Calculated properties

r²SCAN+rVV10 shifted to the HSE06 gap gives SnTlCsBr6 (P312) a long-wavelength limit of the optical refractive index n∞ of 1.82, an optical permittivity ε_opt of 3.32, an index of refraction at 589 nm of 1.89, a Δn (long-wavelength limit) of 0.046, a birefringence (λ = 589 nm) of 0.062 and an Abbe number Vd of 11.

r2SCAN gives Ir2BaGe2 (I4/mmm) a reflectance at a wavelength of 450 nm of 43 %, a reflectance at a wavelength of 550 nm of 41 %, a reflectance at a wavelength of 633 nm of 50 % and a reflectance at a wavelength of 650 nm of 52 %.

r²SCAN+U+rVV10 predicts that NiCl6F2 (C2/m) has a net magnetization of 0.20 μB/atom.

r²SCAN+rVV10 gives C10H6Cl4O2P2 (P21) an average QTAIM charge of C of -0.15 e, an average QTAIM charge of H of 0.10 e, an average QTAIM charge of P of 3.14 e, an average QTAIM charge of O of -1.47 e and an average QTAIM charge of Cl of -0.61 e.

r²SCAN+U gives CoLa4O8 (C2/c) an average atomic basin volume of lanthanum from Bader analysis of 17.9 Å3, an average atomic basin volume of cobalt from Bader analysis of 6.5 Å3 and an average atomic basin volume of oxygen from Bader analysis of 12.9 Å3.

r²SCAN+rVV10 gives PtS6Cl2 (P-1) an E_form of -0.23 eV per atom.

r²SCAN+rVV10 gives GaK3Sb2 (Ibam) an abs(CQ) for Sb of 317 MHz and a Sb NQR frequency ν_NQR (highest line) of 92.0 MHz.

r²SCAN+rVV10 predicts that CaSrBa2Te4 (P2/m) has a second-order elastic constant C46 of 10.4 GPa.